InTcPa [No. 12] by r2SCAN -> real part of the dielectric function at 633 nm 5.4, imaginary permittivity ε″ at 633 nm 25
BiLa4Sb2P [No. 10] by r2SCAN+rVV10 -> real part of the dielectric function at 633 nm 7.9, imaginary permittivity ε″ at 633 nm 8.4
Sn2Al4La3 [No. 12] by r2SCAN -> real part of the dielectric function at 633 nm -0.09, imaginary permittivity ε″ at 633 nm 17
ZnNi4Nb [No. 216] by r2SCAN -> real part of the dielectric function at 633 nm -1.9, imaginary permittivity ε″ at 633 nm 19
Ga5ZnLa6 [No. 71] by r2SCAN -> real part of the dielectric function at 633 nm -1.5, imaginary permittivity ε″ at 633 nm 25
VTiSi [No. 62] by r2SCAN -> real part of the dielectric function at 633 nm 1.9, imaginary permittivity ε″ at 633 nm 21
Al10PdLa2 [No. 139] by r2SCAN -> real part of the dielectric function at 633 nm -3.8, imaginary permittivity ε″ at 633 nm 29
PbAl5Ba5 [No. 187] by r2SCAN -> real part of the dielectric function at 633 nm 1.8, imaginary permittivity ε″ at 633 nm 20
Pd5CaSb3 [No. 63] by r2SCAN -> real part of the dielectric function at 633 nm -6.6, imaginary permittivity ε″ at 633 nm 16
NiSrBN [No. 129] by r2SCAN -> real part of the dielectric function at 633 nm 5.6, imaginary permittivity ε″ at 633 nm 12
SrAmHfTiO6 [F-43m] by r2SCAN+U -> real part of the dielectric function at 633 nm 4.3, imaginary permittivity ε″ at 633 nm 0.04
YPtSn3 [Cmmm] by r2SCAN -> real part of the dielectric function at 633 nm 2.9, imaginary permittivity ε″ at 633 nm 24